Relaxed structures from a DFT study of a free-standing (111) film of 5 cation layers cut from non-polar orthorhombic (Pbcn) Hf0.5Zr0.5O2; indexed on a 4.9 × 5.7 × 5.2 Å cell, Hf and Zr in alternate planes, with 2 H2O taken up on each face per 48 Å² cell

They can include metastable forms, forms that only their symmetry keeps from distorting, and reference structures, such as a clean host or a free molecule. Many lattices were held, and may come from another functional. Learned potentials proposed many of the starting structures, and made any amorphous part.

A film (8 H, 10 Hf, 44 O and 10 Zr atoms), relaxed in r2SCAN+rVV10:
72
Lattice="7.185 0 0 -3.4089 6.7305 0 0 0 30.7" pbc="T T F"
H 2.033 3.682 7.002
O 1.082 3.84 7.193
H 5.421 1.931 7.483
H 3.113 2.071 7.533
O 3.68 2.872 7.522
H 0.983 4.795 7.492
O 6.152 1.52 7.981
O 1.725 1.222 8.347
O 0.673 6.08 8.445
Hf 0.507 2.673 8.986
O 3.927 5.608 9.021
Hf -1.231 6.199 9.132
O -1.119 4.052 9.166
Zr 5.67 0.039 9.425
Zr 4.068 3.493 9.41
O 2.006 3.672 9.972
O 4.278 1.585 10.186
O -0.085 1.412 10.477
O -1.037 6.378 11.083
O 1.833 6.163 11.382
O 4.133 4.101 11.534
Hf 3.84 0.93 12.079
Hf 2.129 4.259 12.059
O 0.132 3.729 12.151
O 2.234 2.141 12.428
Zr 0.225 1.552 12.482
Zr -1.478 4.904 12.55
O 5.403 1.795 13.04
O -2.917 6.414 13.239
O -0.053 6.246 13.514
O 2.401 4.467 14.078
O -1.931 4.283 14.466
O 0.317 2.194 14.581
Hf 5.524 2.367 15.133
Hf 3.789 5.756 15.146
O 3.532 1.826 15.178
O 5.612 0.248 15.503
Zr 1.928 3.018 15.521
Zr 0.164 6.405 15.529
O -1.817 6.627 16.091
O 0.49 4.519 16.231
O 3.333 4.339 16.568
O 5.769 2.588 17.134
O 1.457 2.373 17.458
O 3.689 0.289 17.631
Hf 0.033 3.863 18.108
Hf 1.722 0.497 18.246
O 3.52 6.655 18.234
O -1.547 5.086 18.515
Zr 5.296 1.097 18.551
Zr 3.632 4.497 18.586
O 1.6 4.692 19.117
O 3.893 2.615 19.304
O -0.418 2.426 19.543
O 1.969 0.7 20.245
O 4.858 0.452 20.469
O 3.728 5.162 20.676
Hf 3.452 1.964 21.225
Hf 1.73 5.282 21.201
O -0.273 4.74 21.393
Zr -0.22 2.625 21.485
O 1.853 3.199 21.638
Zr -1.908 5.939 21.808
O 5.082 2.723 22.11
O 0.188 0.849 22.457
O 3.021 0.542 22.679
H 6.59 0.41 22.883
O 1.994 5.927 23.103
H 3.729 0.169 23.234
H 4.763 4.151 23.504
O -2.489 5.119 23.524
H 2.613 5.476 23.698

A film (8 H, 10 Hf, 44 O and 10 Zr atoms), relaxed in r2SCAN+rVV10:
72
Lattice="7.185 0 0 -3.4089 6.7305 0 0 0 30.4" pbc="T T F"
H 3.296 3.468 7.002
H 1.082 4.568 7.575
O 2.675 3.72 7.693
H 1.539 2.538 7.915
O 0.147 4.714 7.858
H -0.022 5.693 8.048
O 0.78 2.093 8.373
O 3.059 0.375 8.717
O 5.133 2.755 8.682
O 3.135 6.245 8.994
Hf 1.132 0.397 9.495
Zr 4.869 0.867 9.477
Hf -0.347 3.509 9.621
Zr 3.525 4.059 9.574
O -1.781 5.052 9.958
O 1.558 4.003 10.223
O -0.413 1.616 10.526
O 3.834 2.334 10.764
O 1.098 6.608 11.225
O 1.696 0.528 11.464
O 3.418 5.01 11.62
O -0.394 3.861 11.82
Hf 1.475 4.848 12.189
Zr -1.909 5.272 12.325
Hf 3.47 1.298 12.473
Zr 0.099 1.743 12.571
O 1.952 2.761 12.891
O 5.342 1.653 13.147
O -0.101 6.035 13.323
O 0.543 0.064 13.652
O 4.8 4.261 14.023
O 2.066 5.008 14.254
O -0.027 2.768 14.495
O 3.384 1.565 14.699
Hf 5.226 2.567 15.101
Zr 1.877 3.025 15.141
Hf 3.828 5.725 15.318
Zr 0.475 6.183 15.356
O 5.745 0.474 15.731
O -1.461 6.026 15.976
O 3.67 3.755 16.188
O 0.931 4.517 16.472
O 1.405 1.98 16.841
O -1.343 2.731 17.115
O 3.761 0.428 17.313
O 3.769 6.012 17.54
Hf 1.83 0.277 17.891
Zr 5.647 0.724 17.976
Hf 0.432 3.47 18.136
Zr 4.234 3.909 18.265
O -1.057 4.909 18.615
O 2.285 3.78 18.848
O 0.267 1.499 18.992
O 4.64 2.173 19.256
O 1.875 6.434 19.706
O 2.38 0.417 19.922
O 4.143 4.809 20.231
O 0.327 3.711 20.481
Zr -1.118 5.241 20.847
Hf 2.186 4.704 20.861
Hf 4.246 1.148 20.958
Zr 0.807 1.627 20.986
O 2.611 2.522 21.445
O 6.034 1.649 21.739
O 0.596 6 21.775
O -2.234 6.67 22.13
H -1.488 3.038 22.423
H -3.01 6.208 22.547
O -1.649 4.018 22.622
O 3.016 5.05 22.728
H 4.598 4.169 22.887
H 2.387 5.335 23.398
